Simulation summary

Within r²SCAN ΔSCF on r²SCAN+rVV10 geometries, a surface Co atom (bonded to 9 Co, and to Cl and In of the adsorbate; 0.1 Å above the adsorbate-free surface's top heavy atom) beside reacted InCl3 (split into In (on Co) and 3 × Cl (on Co)) on clean Co(0001) surface (surface concentration Γ = 1.19 nm⁻²) (remark: its lab check passed, but had no case like this; other products may be lower; about the mean of a spin-split line) is found to have a Co 2p3/2 BE shift from the substrate signal of -0.13 eV, an initial-state part of BE(Co 2p3/2) − BE(substrate Co 2p3/2) of -0.19 eV and a Co 2p3/2 final-state shift vs. the substrate line of 0.06 eV.